Y2PtZnO6 in No. 148 was studied in GGA-PBEsol, where its mean electron effective mass equals 1.94 electron masses. MgCu2TiS4 in No. 82 was studied in GGA-PBEsol (remark: doubtful), where its mean electron effective mass equals 1.40 electron masses. ordered AlP0.625As0.375 in No. 38 (at the lattice parameters of Al8P5Sb3) was studied in HSE (remark: doubtful), where its mean electron effective mass equals 0.33 electron masses. Cd4PbS3Te2 in No. 8 was studied in GGA-PBEsol, where its mean electron effective mass equals 0.38 electron masses. Within r2SCAN+D3(BJ), OsO4 in No. 121 (at 4 GPa) is found to have a mean electron effective mass of 1.65 electron masses. Within r2SCAN+rVV10, Zn2CrS4 in I-42m (remark: doubtful) is found to have a mean electron effective mass of 0.89 electron masses. Li14P2N6O3 in P-3 (+2.4% biaxial strain in the (0001) plane) was studied in TPSS, where its mean electron effective mass equals 0.59 electron masses. W2Mo2S2Te5Se in Cm (+3% biaxial strain in the (001) plane, other dimensions held) was studied in rev-vdW-DF2 (remark: doubtful), where its mean electron effective mass equals 0.60 electron masses. Sr2TeSeV4O16 in No. 12 (at 1.5 GPa) was studied in GGA-PBEsol, where its mean electron effective mass equals 1.16 electron masses. InSbS2 in R3m (+1.5% biaxial strain in the (0001) plane) was studied in rVV10, where its mean electron effective mass equals 0.27 electron masses. Within DFT-LDA, HgMg2S3 in No. 156 is found to have a mean electron effective mass of 0.15 electron masses. RbAlBiH in No. 160 was studied in GGA-PBEsol, where its mean electron effective mass equals 0.06 electron masses. ordered Sn0.5Si0.5O2 in No. 65 was studied in AM05, where its mean electron effective mass equals 0.25 electron masses. BaCaBiBr in R-3m (on the lattice of BaCaSbBr) was studied in HSE, where its mean electron effective mass equals 0.58 electron masses. Within GGA-PBEsol, K2Ge2F4ICl in No. 6 (remark: doubtful) is found to have a mean electron effective mass of 0.47 electron masses. Within LAK, LaYAl2O6 in No. 44 (at 6 GPa) is found to have a mean electron effective mass of 0.74 electron masses. ordered SrSn0.5Ge0.5P2 in No. 82 was studied in GGA-PBEsol, where its mean electron effective mass equals 0.50 electron masses. PbZrSi2O7 in C2 was studied in r²SCAN, where its mean electron effective mass equals 1.10 electron masses. Within r²SCAN, ScVB2O6 in No. 148 is found to have a mean electron effective mass of 5.20 electron masses. Ba2ScNbO6 in Amm2 (-4.5% biaxial strain in the (010) plane) was studied in mBJ, where its mean electron effective mass equals 0.99 electron masses. LaCrH6 in No. 166 was studied in optB86b-vdW (remark: not the ground state), where its mean electron effective mass equals 0.45 electron masses. Within TM, Sr10N4SeS3 in P1 is found to have a mean electron effective mass of 0.28 electron masses. ordered Ga0.375Al0.625P0.125As0.875 in No. 160 (at 4.5 GPa) was studied in GGA-PBEsol, where its mean electron effective mass equals 0.32 electron masses. Within r²SCAN, C2H4N2Te2 in No. 14 (at the lattice parameters of C2H4N2Se2) is found to have a mean electron effective mass of 0.88 electron masses.